At the PBEsol level, the 2H-SiC(10-10) surface (No. 186) (8.0-Å-thick slab passivated with hydrogen) shows a γ (relative to bulk and molecular H2) of -0.014 J/m2. At the PET-OMAD-S (machine-learned potential) level, the 4H-Ge(0001) surface (13.1-Å-thick slab passivated with hydrogen) shows a γ (relative to bulk and molecular H2) of 0.272 J/m2. At the MACE-MPA-0 (machine-learned potential) level, the (001) face of open-framework Si (Si24) (19.0-Å-thick slab passivated with hydrogen) shows a γ (relative to bulk and molecular H2) of 0.090 J/m2. According to PBEsol, the (010) surface of SiGe (Ama2) (11.1 Å film, hydrogen-capped) has a γ (relative to bulk and molecular H2) of 0.509 J/m2. At the PET-MAD-S 1.6 (machine-learned potential) level, the (110) surface of SnGe (F-43m) (4.4 Å film, hydrogen-capped) shows a γ (relative to bulk and molecular H2) of 0.506 J/m2. At the PBEsol level, the (110) face of diamond (C) (5.1-Å-thick slab passivated with hydrogen) (remark: doubtful: it includes the strain energy of another functional's geometry) shows a γ (relative to bulk and molecular H2) of -0.802 J/m2. At the PET-OMAD-S (machine-learned potential) level, the (0001) surface of hexagonal diamond Sn (P63/mmc) (11.6 Å film, hydrogen-capped) shows a γ (relative to bulk and molecular H2) of 0.412 J/m2. According to PET-MAD-S 1.6 (machine-learned potential), the (100) surface of SnSi2 (Imma) (4.0 Å film, hydrogen-capped) has a γ (relative to bulk and molecular H2) of 0.286 J/m2. At the PET-MAD-S 1.6 (machine-learned potential) level, the SnSi2Ge3(100) surface (No. 119) (4.1-Å-thick slab passivated with hydrogen) shows a γ (relative to bulk and molecular H2) of 0.354 J/m2. At the PBEsol level, the Si2GeSn(11-20) surface (No. 160) (8.2-Å-thick slab passivated with hydrogen) (remark: doubtful: it includes the strain energy of another functional's geometry) shows a γ (relative to bulk and molecular H2) of 0.151 J/m2. At the LDA level, the GeSi5(100) surface (No. 44) (3.9-Å-thick slab passivated with hydrogen) (remark: doubtful: it includes the strain energy of another functional's geometry) shows a γ (relative to bulk and molecular H2) of 0.129 J/m2. At the PBEsol level, the (11-20) surface of Sn2SiGe3 (P3m1) (4.2 Å film, hydrogen-capped) shows a γ (relative to bulk and molecular H2) of 0.293 J/m2.